| compound | system | method | remark | quadrupole coupling C_Q of ⁷¹Ga [MHz] | field-gradient asymmetry η |
|---|---|---|---|---|---|
| amorphous Ga-Zn oxide (Ga:Zn = 1:1) | Ga atom (bonded to 4 O at 1.81 to 1.91 Å), defect-free, quenched sample 4 | r2SCAN | such values missed their lab check; a learned potential made the glass | 18.8 | 0.60 |